Simulation summary

Ga2 Ge1 Mn2 [No. 12], (100) surface plane, terminated by MnGa over MnGa by r2SCAN → workfunction 3.95 eV
Ba1 Mn2 O5 Y1 [No. 123], (101) surface plane, terminated by a half layer of Ba over O by r2SCAN → workfunction 2.47 eV
Ho2SbO2 [I4/mmm], (001) surface, ending in half a plane of Sb over Ho by r2SCAN → workfunction 5.61 eV
swedenborgite NaBe$_{4}$SbO$_{7}$, (0001) surface plane, terminated by Sb over 4 O by r2SCAN → workfunction 5.92 eV
Cu1 Fe2 Ge2 [No. 51], (010) surface plane, terminated by CuGe over Fe$_{2}$Ge by r2SCAN → workfunction 4.63 eV
Cu3 O4 Sr1 [No. 123], (110) surface plane, terminated by SrCuO$_{2}$ over Cu$_{2}$O$_{2}$ by r2SCAN → workfunction 3.45 eV
Ti4InN [Cmcm], (100) surface, ending in Ti4InN over Ti4InN by r2SCAN → workfunction 3.89 eV
Al1 Mo2 W1 [No. 40], (011) surface plane, terminated by Mo$_{2}$Al over W by r2SCAN → workfunction 4.65 eV
Co2NbGa [Fm-3m], (111) surface, ending in Nb over Co by r2SCAN → workfunction 3.12 eV
YHg2 [P6/mmm], (10-11) surface, ending in Hg over Y by r2SCAN → workfunction 3.69 eV
Au1 O6 Pt2 Zn1 [No. 65], (110) surface plane, terminated by 2 O over ZnPt by r2SCAN → workfunction 7.44 eV
TaV4W [F-43m], (311) surface, ending in W over 3 V by r2SCAN → workfunction 4.18 eV